formula	system	method	remark	hafnium-177 hyperfine interaction tensor eigenvalue closest to zero [MHz]	¹⁷⁷Hf principal hyperfine coupling constant (middle by magnitude) [MHz]	largest-magnitude principal value of the ¹⁷⁷Hf hyperfine tensor [MHz]
ferroelectric orthorhombic HfO₂	F_O–Sr_Hf pair, charge 0, spin 1/2, on the O site with 3 Hf at a mean 2.10 Å, about C1 symmetry, nucleus: Hf with 7 O at 2.03 to 2.27 Å, 3.99 Å from the atom with the most spin	HSE06	this charge is never the stable one; the electron may be partly the host's own; the isotropic part lacks core polarization	13.1	13.3	27.6